DFT results

CoIrPt₄Al₈ (space group C2/m) by MACE-MPA-0 (machine-learned potential) => G_VRH 74.60 GPa, polycrystalline Young's modulus (Hill) 195.1 GPa, frequency of the highest optical mode at Γ in the computed cell 344.3 1/cm, ΔE_mix vs. R3̄m CoPt₂Al₄ and R3̄m IrPt₂Al₄ -1.558 meV atom⁻¹, polycrystalline Poisson's ratio ν (Hill average) 0.308, longitudinal wave speed c_L in a polycrystal 5.253 km/s
Sc₃AuAl₂ (space group P4/mmm) by PET-OMat-S (machine-learned potential) => G_VRH 32.00 GPa, polycrystalline Young's modulus (Hill) 84.85 GPa, C11 97.21 GPa, C12 78.34 GPa, C13 75.13 GPa, C33 84.81 GPa
CrRh2 (space group I4/mmm) by PET-OMat-S (machine-learned potential) => G_VRH 130.6 GPa, polycrystalline Young's modulus (Hill) 328.6 GPa, C11 445.0 GPa, C12 75.26 GPa, C13 154.6 GPa, C33 380.0 GPa
YRh2As2 (space group P4/nmm) by PET-MAD-S 1.6 (machine-learned potential) => G_VRH 29.62 GPa, polycrystalline Young's modulus (Hill) 83.23 GPa, C11 173.3 GPa, C12 124.1 GPa, C13 135.1 GPa, C33 181.0 GPa